First-principles data

1. cubic Ca4P6N12S (space group I-43m), electron carriers: HSE06 + spin-orbit coupling maximum PF/τ at 300 K with a Seebeck coefficient of at least 100 μV/K in magnitude 3.1 ×10¹⁰ W/(m K² s)
2. monoclinic SnW2O8 (space group P2/c), electron carriers: HSE06 + spin-orbit coupling maximum PF/τ at 300 K with a Seebeck coefficient of at least 100 μV/K in magnitude 3.8 ×10¹⁰ W/(m K² s)
3. Mg4HgS5 (space group R3m), holes: HSE06 + spin-orbit coupling peak τ-scaled power factor σS²/τ at 300 K 7.3 ×10¹⁰ W/(m K² s), peak τ-scaled power factor σS²/τ at 600 K 14 ×10¹⁰ W/(m K² s), peak τ-scaled power factor σS²/τ at 900 K 19 ×10¹⁰ W/(m K² s)
4. tetragonal YNbO4, electron carriers: HSE06 + spin-orbit coupling peak τ-scaled power factor σS²/τ at 300 K 19 ×10¹⁰ W/(m K² s), peak τ-scaled power factor σS²/τ at 600 K 34 ×10¹⁰ W/(m K² s), peak τ-scaled power factor σS²/τ at 900 K 39 ×10¹⁰ W/(m K² s)
5. monoclinic CaSnV2O8 (space group C2/m), electron carriers: r2SCAN + spin-orbit coupling peak τ-scaled power factor σS²/τ at 300 K 17 ×10¹⁰ W/(m K² s), peak τ-scaled power factor σS²/τ at 600 K 27 ×10¹⁰ W/(m K² s), peak τ-scaled power factor σS²/τ at 900 K 30 ×10¹⁰ W/(m K² s)
6. Y3In3ZrSe8 (space group R-3m), holes: r2SCAN + spin-orbit coupling (remark: The undoped crystal's own electrons and holes change the coefficient by 10 μV/K or more up to 10¹⁸ per cm³ at 300 K, up to 10¹⁹ at 600 K and up to 10¹⁹ at 900 K, and the second set's often at heavier doping and lower temperature too. Those values hang on the gap, and on giving electrons and holes the same relaxation time. r2SCAN usually makes a gap too narrow. HSE06 gives these bands a gap of 0.48 eV) peak τ-scaled power factor σS²/τ at 300 K 2.4 ×10¹⁰ W/(m K² s), peak τ-scaled power factor σS²/τ at 600 K 6.3 ×10¹⁰ W/(m K² s), peak τ-scaled power factor σS²/τ at 900 K 11 ×10¹⁰ W/(m K² s)
7. BaHfV2O8 (space group P-3m1), electrons: r2SCAN + spin-orbit coupling peak τ-scaled power factor σS²/τ at 300 K 8.1 ×10¹⁰ W/(m K² s), peak τ-scaled power factor σS²/τ at 600 K 21 ×10¹⁰ W/(m K² s), peak τ-scaled power factor σS²/τ at 900 K 30 ×10¹⁰ W/(m K² s)
8. trigonal Cs3As2Cl9 (space group P-3m1), hole transport: r2SCAN + spin-orbit coupling peak τ-scaled power factor σS²/τ at 300 K 5.1 ×10¹⁰ W/(m K² s), peak τ-scaled power factor σS²/τ at 600 K 11 ×10¹⁰ W/(m K² s), peak τ-scaled power factor σS²/τ at 900 K 15 ×10¹⁰ W/(m K² s)